Formula & System & Theory & Remark & Built-in voltage Vbi (top minus bottom electron barrier, D = 0) [V] \\
\hline
short-circuited TaN(111)/Pca2_1-Hf0.5Zr0.5O2(001)/TaN(111) heterostructure with each electrode terminated by its Ta plane & 8 cation planes thick, ordered alloy, rock-salt TaN strained to fit the film, abrupt single-domain model, polarization counted from cubic fluorite, with 1/2 O added for each outermost cation at its top interface & RPBE on r²SCAN+rVV10 geometries & not checked against measurements; an electrode reconstructed; such voltages were far off in lab checks, mostly with the wrong sign & -0.41 \\
short-circuited TiN(111)/Pca2_1-Hf0.5Zr0.5O2(001)/TiN(111) heterostructure with each electrode terminated by its Ti plane & 8 cation planes thick, ordered alloy, rock-salt TiN strained to fit the film, abrupt single-domain model, polarization counted from cubic fluorite, with 1/2 O added for each outermost cation at its top interface & PBEsol on r²SCAN+rVV10 geometries & not checked against measurements; electrons in the film probably pin an interface's barrier; such voltages were far off in lab checks, mostly with the wrong sign & 0.02 \\
(0001)-oriented wurtzite AlN between shorted (111)-oriented platinum electrodes & 8 cation planes thick, fcc Pt strained to fit the film, abrupt single-domain model, with 2/3 N added for each outermost cation at its top interface & TASK on r²SCAN+rVV10 geometries & not checked against measurements; an electrode reconstructed; such voltages were far off in lab checks, mostly with the wrong sign & 0.00 \\
(0001)-oriented wurtzite Al0.67Sc0.33N between shorted (110)-oriented molybdenum electrodes & 8 cation planes thick, ordered alloy with zigzag chains of the rarer cation, bcc Mo strained to fit the film, abrupt single-domain model, with Al in place of all the outermost cations at its top interface & r²SCAN+rVV10 & not checked against measurements; such voltages were far off in lab checks, mostly with the wrong sign & -0.02 \\